Compound	Space group	Case	Functional	Remark	Result
one S atom on a free-standing h-BN sheet, one layer thick, with a 21.8° tilt boundary of pentagonal and heptagonal rings containing B–B bonds	-	the relaxed defect's two sides differ, and one is called the upper, where it lands from above	HSE06-D3(BJ) on r²SCAN+rVV10 geometries	bonds of the sheet break open; the gap may be that of the cell's other boundary	computed Γ–Γ electronic gap with 96 membrane atoms per supercell 3.92 eV
(110) face of bare tantalum	-	ordered monolayer of the thiol C6HF5S (R-SH → RS* + ½ H2, R = pentafluorophenyl), 3.26 molecules per nm², 2 per cell	rev-vdW-DF2	not checked against measurements	Φ_bare 5.01 eV
tetragonal (P4mm) BaTiO₃(001) sandwiched between short-circuited Fe(001) electrodes	-	16 cation planes thick, ending in TiO2 below and BaO above, bcc Fe strained to fit the film, abrupt single-domain model, polarized away from the top interface	LDA on r²SCAN+rVV10 geometries	the same calculation in HSE06 missed its lab check; carriers spilled into the film in r2SCAN+rVV10, so barriers and fields reflect a pinned band edge, not the interface	Φn (P pointing away from the interface) -0.16 eV; electron barrier height for polarization directed toward the interface -0.16 eV; depth of the valence-band maximum below the electrode Fermi level (P away from the interface) 1.94 eV; p-type SBH (polarization into the interface) 1.93 eV
PtAl2	Fm-3m	Os on Al's site, rich limits set by the pure elements or spontaneous vacancies, ignoring other compounds	RPBE on r²SCAN geometries	not checked against measurements	dissolution energy of Os from bulk Os (Pt-rich) 1.27 eV; dissolution energy of Os from bulk Os (Al-rich) 2.59 eV
Fe_3 cluster on the bare buckled-dimer Si(100) surface in its p(2×2) cell	-	lowest form found, unreacted with the surface	rev-vdW-DF2	the same calculation in r2SCAN+rVV10 missed its lab check; an atom lies within the surface; may include a change of the surface itself; includes the cost of raising sunken adatoms to the surface; the intact adatom is only metastable; rests on an intact structure that is metastable against reacting with the surface; the flat form isn't level	per-atom dissociation energy of the supported cluster into isolated adatoms 0.28 eV
aqueous etching reaction in which HF acts with HCl to split the Si–N bond of Si(NH₂)(OH)₂-NH₂ (a model cluster for Si3N4)	-	3 further explicit waters, etchant at 1 mol/L, its parts already together, an alternative to the lowest path found, associative path	ωB97M-V/C-PCM//B3LYP-D4	this method missed its lab check; ωB97M-V's Si-N barriers are far below those from measured etch rates	effective activation Gibbs energy at 25 °C (maximum rise above the lowest preceding minimum, reactants included) 47.2 kJ mol⁻¹
monoclinic (P21/c) ZrO₂ with La on 6.25% and Sc on 6.25% of cation sites and compensating vacancies on 3.12% of O sites	-	stress-free, one quasi-random Zr28La2Sc2O62 cell	r²SCAN+rVV10	-	β angle 97.8 °; volume per cation site 35.47 Å^3
FeAl	Pm-3m	in tension along [110], other stresses relaxed	r2SCAN	a lower, probably false magnetic state was set aside; run without spin, though a magnetic state lies lower at the highest stress	stored elastic energy at 1% elongation 1.1 meV per atom; stored elastic energy at 2.5% elongation 6.7 meV per atom; stored elastic energy at 5% elongation 26.0 meV per atom
InGaZnO₄ (IGZO)	P2/m	F-Li pair (F_O–Li_Zn), with its cations ordered, on the O site with 3 In + 1 Zn neighbours at a mean 2.12 Å, net spin 1 μB at charge +1 and 0 μB at charge 0, in a metastable form at charge +1	HSE06 + one-dimensional multiphonon theory	other routes probably dominate; such values missed their lab check badly, and real capture can be far faster	electron capture cross section by direct multiphonon emission at 300 K for the defect in charge state +1 8.9e-23 cm²; electron capture cross section by direct multiphonon emission at 150 K for the defect in charge state +1 3.4e-24 cm²; electron capture cross section by direct multiphonon emission at 450 K for the defect in charge state +1 1.1e-21 cm²; electron capture coefficient Cn at 300 K by direct multiphonon capture, initial charge state +1 2.1e-15 cm³/s; Eσ for electron capture near 300 K, initial charge state q = +1 0.16 eV
NbAl₃ (niobium trialuminide)	I4/mmm	Si dissolved, rich limits set by the pure elements or spontaneous vacancies, ignoring other compounds	r2SCAN	this method missed its lab check	Q (V_Al mechanism, equilibrium, Nb-rich, from the most stable site) 2.71 eV; equilibrium activation energy for diffusion by the Al vacancy mechanism, relative to its most stable site (Al-rich limit) 3.35 eV
GeSi₃	P4̄m2	Ce-on-Si substitution (Ce_Si), an ordered alloy, on the 2g site with 2 Si + 2 Ge neighbours at a mean 2.38 Å	r2SCAN	-	d_min(Ce–Si), q = +1 2.73 Å; displacement of Ce from the lattice site in charge state +1 1.02 Å; d_min(Ce–Si), q = -1 2.83 Å; displacement of Ce from the lattice site in charge state -1 1.13 Å
(110)-oriented SrTiO₃/CaTiO₃ perovskite superlattice	-	1 and 3 cation planes in turn, stress-free	r²SCAN+rVV10	not checked against measurements	E − 0.25 E(perovskite SrTiO₃) − 0.75 E(perovskite CaTiO₃) 48.9 meV per formula unit
zinc blende SiGe	-	interstitial vanadium atom, an ordered alloy, charge +1, spin 2, about Td symmetry, nucleus: Si with 4 Ge at 2.40 Å, 4.62 Å from the atom with the most spin, mean of 12 alike	HSE06	the ground state is unsure; a mean over unlike nuclei or directions; the isotropic part lacks core polarization	isotropic hyperfine constant a(²⁹Si) -2.48 MHz; silicon-29 dipolar hyperfine coupling constant (A∥ − A_iso)/2 -0.10 MHz
N_O with added H near the a-HfO₂/a-In₂O₃ interface	-	0.6 Å into the amorphous In2O3 from interface 1	HISS	one site in one model; the glass itself may hold the carrier; the passivant doesn't stay bonded at the defect; includes a wider rearrangement of the stack; an unsure charge correction; its depth differs with its charge; the same calculation in HSE06 missed its lab check	thermodynamic transition level ε(+6/0) relative to the valence band maximum of amorphous In₂O₃ 2.48 eV
non-crystalline Ga-Zn oxide of metal composition Ga:Zn = 1:5	-	Zn atom (bonded to 4 O at 2.00 to 2.18 Å), defect-free, quenched sample 7	r2SCAN	such values missed their lab check; a learned potential made the glass	QCC C_Q for Zn-67 27.1 MHz; EFG asymmetry parameter η 0.87
HfN (hafnium nitride)	Fm3̄m	Pd diffusing by the vacancy mechanism, on Hf's site, paired with a vacancy of Hf	PBEsol on r²SCAN geometries	the same calculation in r2SCAN missed its lab check	diffusion activation energy at constant vacancy concentration 3.04 eV
ZnO (zinc oxide)	-	Cu-Mg pair (Cu_Zn–Mg_Zn), charge 0, spin 1/2, about C1 symmetry, nucleus: O with 1 Mg at 1.95 Å, 1 Cu at 1.97 Å and 2 Zn at 1.97 to 1.98 Å, 1.97 Å from the atom with the most spin	PBEsol on HSE06 geometries	-	¹⁷O isotropic hyperfine coupling constant -11.8 MHz; electron–nuclear dipolar coupling constant T for ¹⁷O (A∥ = A_iso + 2T) -11.6 MHz; ¹⁷O quadrupolar coupling constant CQ 2.79 MHz; N↑ − N↓ in the atom's Voronoi cell 0.070 electrons
monoclinic HfO2	P21/c	Mg on Hf's site next to Ti on Hf's site, net spin 1 μB at charge -1 and 0 μB at charge -2	HISS	one charge is never the lowest (negative U); the host also self-traps holes; such values missed their lab check	classical (Franck-Condon) emission energy for radiative hole capture at charge -2 0.15 eV; vertical valence-band-to-defect transition energy, initial charge -1 3.18 eV
MeOH adsorbed on fluorinated α-Al2O3(1-102), with 8.2 terminal F and 8.2 bridging F per nm²	-	coverage 0.82 per nm², intact	r²SCAN+rVV10	the surface is metastable, as it has a lower form; a bond of the surface opens	shortest O-Al bond length between adsorbate and surface 1.83 Å; shortest donor-H-to-acceptor distance in O-H···F hydrogen bonds from the adsorbate 1.56 Å; largest-magnitude change in C-O bond length on adsorption (signed) 0.042 Å; largest-magnitude change in O-H bond length on adsorption (signed) 0.034 Å; largest-magnitude change in C-H bond length on adsorption (signed) -0.009 Å
4H-silicon carbide	P6₃mc	Zn-on-Si substitution (Zn_Si), on the hexagonal site of Si, net spin 3 μB at charge +1 and 2 μB at charge 0	DD-r²SCAN	the spin is unsure; such barriers missed their lab check, and real ones can be far lower	Marcus barrier for hole capture in charge state 0 0.00 eV
reaction Ru(PhEt)(chd)* → Ru(chd)* + PhEt* on Ru(10-15) precovered with 11.8 H per nm²	-	1.69 nm² cell, PhEt: ethylbenzene, chd: 1,3-cyclohexadiene	rev-vdW-DF2	this method missed its lab check on clean surfaces' barriers; an adsorbate's ring lies on the surface, and has nearly left its metal; the barrier may be too high, as the path starts above the reactants' lowest state	ETS − EIS, with the adsorbed reactant as initial state 0.47 eV
pristine CoSi₂(111) terminated by a complete Si–Co–Si triple layer	-	surface Co atom (bonded to 7 Si, and to Hf of the adsorbate; 0.6 Å below the adsorbate-free surface's top heavy atom; one of 3 alike) beside reacted HfI4 (split into HfI3 (on Co and Si) and I (on Co and Si)), coverage 0.91 per nm²	r²SCAN ΔSCF on r²SCAN+rVV10 geometries	its lab check passed, but had no case like this; its calibration, in a metal, may not carry over; other products may be lower	EB(Co 2p3/2) (EF = 0, calibrated to one experimental line) 778.45 eV
IrO₂ (iridium oxide)	P4₂/mnm	interstitial P atom (Pᵢ), under 1 bar of P2, if no compound forms	r2SCAN	not checked against measurements	base-10 logarithm of the solid solubility of phosphorus at 100 °C in atoms per matrix atom -15.9; base-10 logarithm of the solid solubility of phosphorus at 400 °C in atoms per matrix atom -11.2; base-10 logarithm of the solid solubility of phosphorus at 800 °C in atoms per matrix atom -9.0
wurtzite BeO	P63mc	Ca migration by the interstitial mechanism, path: the lowest for long-range travel within one plane, charge +2	r2SCAN	depends on the cell's size; not checked against measurements	lowest principal value of the migration dipole tensor, P_saddle − ⟨P_ground⟩ with the ground state averaged over its orientations (positive when it dilates the lattice) -9.1 eV; middle eigenvalue of ΔP = P_saddle − ⟨P_ground state⟩, with ⟨ ⟩ the average over orientations (positive for lattice expansion) -7.0 eV; highest principal value of the activation elastic dipole tensor (saddle point minus orientation-averaged ground state, positive for expansion) 16.0 eV
hexagonal lanthanum oxide	P3̄m1	Ge-on-La substitution (Ge_La), net spin 1 μB at charge -2 and 0 μB at charge -3	HISS	one charge is never the lowest (negative U); it has rearranged away from the named sites; the host also self-traps holes; such values missed their lab check	PL band width W(0 K) for hole capture by the -3 state 0.42 eV
rutile GeO2	P42/mnm	Zn on Ge's site, charge +1, spin 3/2, about C2h symmetry, nucleus: O with 3 Ge at 1.87 to 1.92 Å, 2.54 Å from the atom with the most spin, mean of 4 alike	HSE06	-	¹⁷O isotropic hyperfine coupling constant -1.12 MHz; electron–nuclear dipolar coupling constant T for ¹⁷O (A∥ = A_iso + 2T) -2.16 MHz; ¹⁷O quadrupolar coupling constant CQ 7.45 MHz; EFG asymmetry parameter η 0.05; N↑ − N↓ in the atom's Voronoi cell 0.032 electrons; l = 0 projected spin population in the atom's PAW sphere 0.001 electrons
180° domain wall on (110) in ferroelectric orthorhombic Pca2_1 HfO₂ with Gd substituted for Hf at the wall	-	with the tetragonal pattern reversed and the polar layers in register, charge -1, defect at (0, 0, 0) of the non-polar parent's cell, one defect per 73 Å² of wall	r²SCAN on r²SCAN+rVV10 geometries	not checked against measurements; uncorrected for its images' field, which can attract the wall	defect–wall interaction energy, with attraction counted as positive 0.058 eV; magnitude of the defect energy difference between the two domains 0.002 eV
clean CuO(111)	-	reaction Cu(acnac)2* + 2 H* (on O) → Cu vacancy holding 2 H + Cu(acnac)2(g) (acnac = 4-iminopent-2-en-2-olate) at a top Cu atom (originally bonded to 3 O), 1.39 nm² cell	rev-vdW-DF2//r²SCAN+rVV10	not checked against measurements; a state may be metastable; another spin state is close in energy; includes a change of distant moments; its electronic state is in doubt; r2SCAN+rVV10 distorts this crystal's cell	ΔE_des of the etch product 1.95 eV
non-crystalline In-Zn oxide of metal composition In:Zn = 1:1	-	O atom (bonded to 3 In; 3.69 Å from the defect) at interstitial H (charge -1; as H on metal; nearest metals In at 1.8 Å, In at 2.7 Å, Zn at 2.9 Å, In at 2.9 Å and Zn at 3.5 Å)	r2SCAN	not checked against measurements; a learned potential made the glass; the structure isn't a minimum in HSE06; usually not the lowest form at this charge; without the cell's charged background, about 0.2 eV higher per unit of positive charge; with the core hole its sign may differ	O 1s binding energy shift without final-state effects, relative to the O average in the defect-free film -0.08 eV; O 1s binding energy shift without final-state effects, relative to the same atom in the absence of the defect 0.04 eV
amorphous ZrO2	-	one triplet O2 molecule, at one cell's bottleneck, in a ring of 5 Zr and 5 O atoms, centred 1.09 Å from the nearest atom of the undisturbed glass, closest contact O to O 2.15 Å	PBE0-D3(BJ) on r²SCAN+rVV10 geometries	not checked against measurements; a learned potential made the glass; bonds of the glass change; the search can miss sites where the gas takes an electron or reacts; for the intact gas, which may also react with the glass; the gas is partly an ion, which semilocal DFT favours; some of the gas's spin passes to the glass; one of the path's saddles is unconfirmed, so the barrier may be too low; a lower path may be missing	percolation barrier for permeation through the glass, measured from the free gas 5.29 eV; bottleneck energy of the easiest diffusion path through the glass, relative to the most stable site 4.36 eV
the reaction MoBr4* + H* → MoBr3* + HBr* on Si-terminated hexagonal MoSi2(10-11)	-	-	harmonic transition-state theory on RPBE//rev-vdW-DF2	the surface itself rearranges; only an estimate, as no saddle converged; further bonds break past the saddle	log10 of the forward reaction rate per site in s⁻¹ at unit coverages and 200 °C -0.8; log10 of the forward reaction rate per site in s⁻¹ at unit coverages and 300 °C 1.9; log10 of the forward reaction rate per site in s⁻¹ at unit coverages and 400 °C 3.8; log10(k_rev/s⁻¹) at 300 °C, per site at unit coverages 6.8
non-crystalline Ga-Zn oxide of metal composition Ga:Zn = 2:1	-	Zn atom (bonded to 5 O; to 6 O without the defect; 2.97 Å from the defect) at an O vacancy with one H 2.5 Å away (charge -1; as H on metal; the missing O was bonded to 2 Ga and 2 Zn; the metals nearest to the vacant site are Zn at 1.6 Å, Ga at 2.1 Å, Ga at 2.2 Å, Zn at 2.4 Å and Ga at 3.6 Å)	LAK on r²SCAN geometries	such values missed their lab check; a learned potential made the glass; metals trap two of the electrons	QCC C_Q for Zn-67 22.0 MHz